Calculated properties

When monoclinic Ga2GeTe4 (space group No. 12) is calculated with DFT-PBEsol, the density ρ is 6.222 g/cc, the average nearest-neighbor distance is 2.705 Å, the a is 13.80 Å, the lattice parameter b is 4.288 Å, the lattice constant c is 6.904 Å and the β angle of the conventional unit cell is 109.3 deg.
We ran PET-OMat-S (machine-learned potential) on monoclinic AlInGaBAs4 (space group No. 6) and found that its lowest zone-centre optic mode frequency (negative when imaginary) is 56.48 cm^-1.
We ran WC on orthorhombic Sc4As3Te (space group No. 65) and found that its density of states within about 0.2 eV of the Fermi energy is 0.292 states/eV per atom.
When rhombohedral CaNi2Cd (space group No. 166) is calculated with hybrid DFT (HSE06), the lowest zone-centre optic mode frequency (negative when imaginary) is 83.89 cm^-1.
When orthorhombic CaLaPdCu (space group No. 38) is calculated with hybrid DFT (HSE06), the lowest zone-centre optic mode frequency (negative when imaginary) is 86.09 cm^-1.
When tetragonal CaCuMgSi2 (space group No. 119) (lattice fixed to that of CaAgMgSi2) is calculated with DFT (r2SCAN), the density of states within about 0.2 eV of the Fermi energy is 0.199 states/eV per atom.
When monoclinic Hg2Zn4TeSSe4 (space group No. 5) is calculated with PET-MAD-S 1.6 (machine-learned potential) (remark: without LO-TO splitting), the highest optical phonon frequency at Γ is 284 cm^-1.
We ran DFT-PBEsol on cubic CmPd2 (space group No. 227) (remark: not the ground state; doubtful) and found that its spin polarisation in the vicinity of the Fermi level is 1.66 %.
When trigonal Ca2SeH2 (space group No. 164) is calculated with BEEF-vdW (remark: without LO-TO splitting), the highest optical phonon frequency at Γ is 944 cm^-1.
We ran DFT-PBEsol on cubic W2MnRu (space group No. 225) (remark: doubtful) and found that its mean magnitude of the group velocity on the Fermi surface is 2.911 10⁵ m/s.
When triclinic MgZn2SSeTe (space group No. 1) is calculated with DFT-PBEsol, the shear sound speed (polycrystalline) is 2.219 km/s and the Debye temperature derived from elastic moduli is 255.8 K.
When tetragonal KBiTi2O6 (space group No. 99) is calculated with DFT-PBEsol, the lowest zone-centre optic mode frequency (negative when imaginary) is 59.75 cm^-1, the relative permittivity ε_r (electronic contribution, averaged over directions) is 6.081 and the zero-frequency electronic refractive index (directional average) is 2.466.
When tetragonal HfCuGa2 (space group No. 123) is calculated with DFT-PBEsol, the density of states within about 0.2 eV of the Fermi energy is 0.319 states/eV per atom, the mean magnitude of the group velocity on the Fermi surface is 6.744 10⁵ m/s, the VRH shear modulus G is 73.21 GPa, the VRH-averaged elastic modulus E is 184.8 GPa, the elastic stiffness constant C11 is 204.8 GPa and the elastic stiffness constant C12 is 92.22 GPa.
When La3TlZn2 (space group P-3m1) is calculated with DFT (r2SCAN), the density of states within about 0.4 eV of the Fermi energy is 0.935 states/eV per atom.
We ran hybrid DFT (HSE06) on orthorhombic Ti2GeSi2 (space group No. 71) and found that its lowest zone-centre optic mode frequency (negative when imaginary) is 64.23 cm^-1.
When tetragonal WPd3 (space group No. 139) (uniaxial strain ∥ [110]: +2%) is calculated with hybrid DFT (HSE06) (remark: without LO-TO splitting), the highest optical phonon frequency at Γ is 238 cm^-1.